First-principles data

crystal	space group	system	functional	remark	result
HMnSe$_{2}$	Cmcm	-	PET-OMat-S (machine-learned potential)	-	volume 19.2 Å³/atom
CaCdS2O8	Amm2	+2.4% uniaxial strain along [100], other dimensions held	DFT (LDA)	doubtful	hole mass (harmonic mean over directions) 3.323 m_e
AlBNSb	P$\bar{6}$m2	-	PET-MAD-S 1.6+D3(BJ) (machine-learned potential)	-	elastic constant C44 11.55 GPa
CdHgPb$_{3}$Se$_{5}$	Imm2	-	PET-MAD-S 1.6 (machine-learned potential)	without LO-TO splitting	highest zone-center phonon 173 cm-1
Ge$_{5}$Si$_{9}$	C2	-	DFT-PBE	-	hole mass (harmonic mean over directions) 0.164 m_e
ordered Mo$_{0.75}$W$_{0.25}$S$_{2}$	Pmm2	-	HSE06@PBE	-	theoretical smallest direct gap 1.909 eV
CuZr	Pm-3m	+1% biaxial strain in the (111) plane	PET-OMat-S (machine-learned potential)	-	volume 17.6 Å³/atom
TiW$_{3}$O$_{8}$	P2/m	-	revTPSS	-	density of states within about 0.4 eV of the Fermi level 0.423 states/eV per atom